Simulation summary

According to PET-MAD-S 1.6+D3(BJ) (machine-learned potential), triclinic CI$_5$NS$_2$ (P$\bar{1}$) (remark: doubtful: it relaxed to a cell whose proportions differ from the given one's by over 8%) has a G$_H$ of 3.59 GPa, a Hill-averaged Young's modulus of 9.37 GPa and a Poisson's ratio (Voigt–Reuss–Hill average) of 0.307.
At the GGA-PBEsol level, Co5Al6 (Immm) shows a compression modulus of 171 GPa.
According to r²SCAN, trigonal MnAs$_2$O$_6$ (P$\bar{3}$1m) (in the MnSb$_2$O$_6$ lattice) (remark: doubtful) has a calculated band gap of 0.4 eV.
According to MACE-MPA-0 (machine-learned potential), orthorhombic niobium vanadium chromium nitride (NbV$_2$CrN$_4$) (Cmmm) has a volume of 9 Å³/atom.
At the MACE-MPA-0 (machine-learned potential) level, tetragonal KVF$_2$Cl$_2$ (P4/mmm) (remark: without LO-TO splitting) shows a maximum zone-center phonon frequency (no LO-TO splitting) of 443 cm⁻¹.
According to HSE, monoclinic strontium chromium oxide (SrCr$_2$O$_5$) (P2$_1$/m) has a max. atomic spin moment m$_s$ of 1.641 μB.
At the LDA (VWN) level, trigonal Si$_6$C$_5$Sn (P3m1) shows a density of states N(E) averaged over approximately E$_F$ ± 0.4 eV of 0.249 states/eV per atom.
According to OFR2, Co3Ni (R-3m) (-1.5% biaxial strain in the (0001) plane) has a density of states N(E) averaged over approximately E$_F$ ± 0.2 eV of 0.971 states/eV per atom, a ⟨v$_F$⟩ of 3.334 10⁵ m/s, a spin polarization P close to the Fermi level of -70.38 % and a max. atomic spin moment m$_s$ of 1.688 μB.